DFT results

Q: What does r2SCAN meta-GGA give for AgPd2Pt5 [Amm2]?
A: The polycrystalline longitudinal sound velocity is 4.060 km/s, the polycrystalline transverse sound velocity is 1.712 km/s and the θD^el is 231.5 K.

Task: estimate the revPBE0 result for AlSCl [P3m1].
Answer: calculated bandgap energy 5.75 eV

Q: What does optB88-vdW give for LuNi4Sn [F-43m]?
A: The DOS within ~0.2 eV of EF is 0.869 states/eV per atom.

Q: What does r2SCAN meta-GGA give for Zn2Ge2P3Sb [C2]?
A: The calculated bandgap energy is 1.01 eV.

Q: What does PBE0-1/3 give for Cd2Hg4TeS3Se2 [P1] (remark: doubtful: it includes the strain energy of another functional's geometry)?
A: The excess enthalpy over a mechanical mixture of Cmc21 CdHg2S2Se and Cmc21 CdHg2Te2Se is 10.12 meV atom⁻¹.

Q: What does DFT (PBEsol) give for ordered NaCl0.75Br0.25 [Pm-3m]?
A: The static dielectric constant ε0 is 6.5.

Q: What does DFT-LDA give for Zr2S [P63/mmc] (+0.75% strain applied along the [0001] axis)?
A: The DOS within ~0.2 eV of EF is 0.450 states/eV per atom, the strain energy Es is 0.899 meV atom⁻¹ and the uniaxial stress (tension positive) is 1.626 GPa.

Q: What does HISS give for AgPbCl3 [Pm]?
A: The calculated min. direct gap is 4.813 eV.

Q: What does DFT (PBEsol) give for GaSc3AlN5 [P1]?
A: The ⟨ε∞⟩ is 6.364 and the mean long-wavelength refractive index is 2.523.

Q: What does TM give for CsHg2GaSe4 [I222]?
A: The V/N is 31.3 Å3/atom.

Task: estimate the DFT (PBEsol) result for InGaPSb [Pmm2].
Answer: formation energy from the elements -0.12 eV atom⁻¹

Task: estimate the RPA@r²SCAN result for NaIrTe2 [P-3m1].
Answer: formation energy from the elements -0.60 eV atom⁻¹

Q: What does HSE06 hybrid DFT give for ZnScAlSSe3 [P1]?
A: The calculated bandgap energy is 3.18 eV.

Q: What does HSE06 hybrid DFT give for Hf2N2S [I4/mmm] (remark: without LO-TO splitting)?
A: The highest phonon wavenumber at q = 0 (without LO–TO splitting) is 667 cm^-1.

Task: estimate the PET-OMat-S (machine-learned potential) result for MoZnB4 [Immm].
Answer: lowest zone-center optical phonon frequency (negative if imaginary) 61.97 cm^-1

Task: estimate the MACE-MPA-0 (machine-learned potential) result for NaBa2SbO [P4/mmm].
Answer: bulk modulus 41 GPa